Simulation summary

When the adsorbed acetylacetonato complex IrO(acac) on Ir(111) (acac: acetylacetonate) is calculated with rev-vdW-DF2, the d$_{min}$(Ir_ads-Ir_surf) is 2.51 angstrom, the shortest adsorbate-to-substrate O–Ir bond distance is 1.94 angstrom, the r$_{max}$(C–C), adsorbate-internal bonds is 1.50 angstrom, the maximum Ir-O bond length within the adsorbate is 2.10 angstrom and the maximum C-O bond length within the adsorbate is 1.30 angstrom.